At the ωB97M-V/SMD//B3LYP-D4 with 12 explicit outer waters level, aqueous-phase [Ce(C₂H₃O₂)₃(H₂O)₄] (tricapped trigonal prismatic, doublet, ligand bound by 5 carboxyl O; ligand, in any protonation state: acetate) shows a net intrinsic atomic orbital charge of the outer-sphere water molecules of -0.08 e. At the ωB97M-V/SMD//B3LYP-D4 with 12 explicit outer waters level, the aqueous species Hf(C₂H₅O₂)(OH)(H₂O)₆²⁺ (dodecahedral, singlet, ligand bound by 1 alcohol O, protonated at alcohol O; ligand, in any protonation state: ethylene glycol) shows a net intrinsic atomic orbital charge of the outer-sphere water molecules of 0.54 e. At the ωB97M-V/SMD//B3LYP-D4 with 12 explicit outer waters level, aqueous [Fe(C6H4O2)(OH)(H2O)2]⁻ (trigonal bipyramidal, quintet, ligand bound by 2 phenolic O; ligand, in any protonation state: catecholate) shows a net intrinsic atomic orbital charge of the outer-sphere water molecules of -0.34 e. At the ωB97M-V/SMD//B3LYP-D4 with 12 explicit outer waters level, [Y(C₂H₃O₂)(OH)(H₂O)₅]⁺(aq) (dodecahedral, singlet, ligand bound by 2 carboxyl O; ligand, in any protonation state: acetate) shows a net intrinsic atomic orbital charge of the outer-sphere water molecules of 0.21 e. According to ωB97M-V/SMD//B3LYP-D4 with 12 explicit outer waters, [Ti(C₆H₄O₂)(H₂O)₄]⁺(aq) (octahedral, doublet, ligand bound by 2 phenolic O; ligand, in any protonation state: catecholate) has a net intrinsic atomic orbital charge of the outer-sphere water molecules of 0.36 e. At the ωB97M-V/SMD//B3LYP-D4 with 12 explicit outer waters level, aqueous-phase [Zr(C₄H₅NO₄)(OH)₂(H₂O)₂] (pentagonal bipyramidal, singlet, ligand bound by 1 amine N and 2 carboxyl O; ligand, in any protonation state: iminodiacetate) shows a net intrinsic atomic orbital charge of the outer-sphere water molecules of -0.01 e. According to ωB97M-V/SMD//B3LYP-D4 with 12 explicit outer waters, aqueous [Ca(C5H7O2)(OH)(H2O)3] (octahedral, singlet, ligand bound by 2 carbonyl O; ligand, in any protonation state: acetylacetonate) has a net intrinsic atomic orbital charge of the outer-sphere water molecules of -0.14 e. According to ωB97M-V/SMD//B3LYP-D4 with 12 explicit outer waters, aqueous [MoO(NO3)(OH)2(H2O)2] (octahedral, doublet, ligand bound by 1 O; ligand, in any protonation state: nitrate) has a net intrinsic atomic orbital charge of the outer-sphere water molecules of 0.08 e. According to ωB97M-V/SMD//B3LYP-D4 with 12 explicit outer waters, aqueous [Ta(C6H5O)(OH)5]⁻ (octahedral, singlet, ligand bound by 1 phenolic O; ligand, in any protonation state: phenolate) has a net intrinsic atomic orbital charge of the outer-sphere water molecules of -0.11 e. At the ωB97M-V/SMD//B3LYP-D4 with 12 explicit outer waters level, aqueous [Pb(SO4)2(H2O)4]²⁻ (octahedral, singlet, ligand bound by 2 sulfuryl O; ligand, in any protonation state: sulfate) shows a net intrinsic atomic orbital charge of the outer-sphere water molecules of -0.38 e. According to ωB97M-V/SMD//B3LYP-D4 with 12 explicit outer waters, [FeBr(H₂O)₅]⁺(aq) (oct., mult. = 5) has a net intrinsic atomic orbital charge of the outer-sphere water molecules of 0.35 e. According to ωB97M-V/SMD//B3LYP-D4 with 12 explicit outer waters, [Cu(C₁₀H₁₂N₂O₈)(OH)]3- (solvent: water) (octahedral, doublet, ligand bound by 2 amine N and 3 carboxyl O; ligand, in any protonation state: ethylenediaminetetraacetate) has a net intrinsic atomic orbital charge of the outer-sphere water molecules of -0.92 e. At the ωB97M-V/SMD//B3LYP-D4 with 12 explicit outer waters level, aqueous [VF5(OH)]²⁻ (octahedral, doublet) shows a net intrinsic atomic orbital charge of the outer-sphere water molecules of -0.35 e. At the ωB97M-V/SMD//B3LYP-D4 with 12 explicit outer waters level, the aqueous species Zr(C₆H₅O)(OH)(H₂O)₆²⁺ (dodecahedral, singlet, ligand bound by 1 phenolic O; ligand, in any protonation state: phenolate) shows a net intrinsic atomic orbital charge of the outer-sphere water molecules of 0.58 e. According to ωB97M-V/SMD//B3LYP-D4 with 12 explicit outer waters, Pb(C₂O₄)₂(H₂O)²⁻ (aq) (square pyramidal, singlet, ligand bound by 4 carboxyl O; ligand, in any protonation state: oxalate) has a net intrinsic atomic orbital charge of the outer-sphere water molecules of -0.51 e. At the ωB97M-V/SMD//B3LYP-D4 with 12 explicit outer waters level, [Co(C₃H₄N₂)₂(OH)(H₂O)₃]⁺(aq) (octahedral, quartet, ligand bound by 2 ring N, protonated at ring N ×2; ligand, in any protonation state: pyrazole) shows a net intrinsic atomic orbital charge of the outer-sphere water molecules of 0.17 e. At the ωB97M-V/SMD//B3LYP-D4 with 12 explicit outer waters level, the aqueous species Hf(C₃H₄O₃)(H₂O)₆²⁺ (dodecahedral, singlet, ligand bound by 1 alcohol O and 1 carboxyl O; ligand, in any protonation state: L-lactate) shows a net intrinsic atomic orbital charge of the outer-sphere water molecules of 0.69 e. At the ωB97M-V/SMD//B3LYP-D4 with 12 explicit outer waters level, [Cr(C₃H₄N₂)₂(H₂O)₄]³⁺ in aqueous solution (octahedral, quartet, ligand bound by 2 ring N, protonated at ring N ×2; ligand, in any protonation state: pyrazole) shows a net intrinsic atomic orbital charge of the outer-sphere water molecules of 0.82 e.